formula	case	theory	remark	result
a-SiO2 with 1.4 free OH/nm²	ligand transfer O* + BF3 → O-BF2* + F*, which hands F to a top Si atom (originally bonded to 4 O), 1.45 nm² surface cell	transition-state theory on r²SCAN+rVV10	not checked against measurements; one patch of a glass that a learned potential made; the site is in a strained three-membered ring; the surface is metastable, as it has a lower form	log10(rate/s⁻¹) per free site, from the gas at 1 Torr and 150 °C 3.4; log10(rate/s⁻¹) per free site, from the gas at 1 Torr and 250 °C 2.9; log10(rate/s⁻¹) per free site, from the gas at 1 Torr and 350 °C 2.7; lg(k/s⁻¹) at 150 °C, reactant already adsorbed 8.3; lg(k/s⁻¹) at 250 °C, reactant already adsorbed 9.0; lg(k/s⁻¹) at 350 °C, reactant already adsorbed 9.5
β-Si3N4(0001) at surface densities of 6.0 F nm⁻² and 6.0 NH nm⁻²	etch step (*N)2SiF2 + CF4(g) → (*N)SiF3 + *N(CF3) (CF4 breaking the Si-N back bond; once the site has reacted with 1 HF; the site also has a dative bond to *NH2), 1.50 nm² surface cell	transition-state theory on rev-vdW-DF2//r²SCAN+rVV10	r2SCAN+rVV10 missed its lab check on barriers	log10(r/s⁻¹) for barrier crossing per vacant site from the gas at 1 Torr and 25 °C -47.9; log10(r/s⁻¹) for barrier crossing per vacant site from the gas at 1 Torr and 250 °C -26.8; log10(r/s⁻¹) for barrier crossing per vacant site from the gas at 1 Torr and 600 °C -15.3; log10 of the rate constant in s⁻¹ for passage from the adsorbed state through the TS at 25 °C -39.8; log10 of the rate constant in s⁻¹ for passage from the adsorbed state through the TS at 250 °C -18.0
amorphous-phase Al2O3 with a clean, unfunctionalized surface	etch step CCl4(g) → CCl3 (near the surface, with no covalent bond to it) + Cl (on 1 Al), with the surface's Al-O formed, where the CCl3 is held as a cation (CCl4 breaking its C-Cl bond), 1.11 nm² surface cell	transition-state theory on r²SCAN+rVV10	not checked against measurements; one patch of a glass that a learned potential made	log10(r/s⁻¹) for barrier crossing per vacant site from the gas at 1 Torr and 250 °C 4.4; log10(r/s⁻¹) for barrier crossing per vacant site from the gas at 1 Torr and 600 °C 3.3; log10 of the rate constant in s⁻¹ for passage from the adsorbed state through the TS at 25 °C 7.3; log10 of the rate constant in s⁻¹ for passage from the adsorbed state through the TS at 250 °C 9.6; log10 of the rate constant in s⁻¹ for passage from the adsorbed state through the TS at 600 °C 10.7
hydrogen-covered silicon (001)-2×1 surface with its in-plane lattice parameter changed by +1.5%	reaction Si3H8(g) + H* → SiH3* + Si2H6(g) (exchange with a surface group; the molecule's Si atom gives one of its own H atoms to the leaving group, and takes the surface's) at a surface Si atom, 2.44 nm² surface cell	transition-state theory on ωB97M-V//r²SCAN+rVV10 with a CCSD(T) cluster correction	not checked against measurements	log10(rate/s⁻¹) per free site from the gas at 1 Torr, 400 °C -10.1; log10(rate/s⁻¹) per free site from the gas at 1 Torr, 600 °C -7.3; log10(rate/s⁻¹) per free site from the gas at 1 Torr, 800 °C -5.6; log10(rate/s⁻¹) per free site from the gas at 1 Torr, 1000 °C -4.3; common logarithm of the rate constant in s⁻¹ for the adsorbed reactant to cross the barrier at 400 °C -2.3; common logarithm of the rate constant in s⁻¹ for the adsorbed reactant to cross the barrier at 600 °C 1.2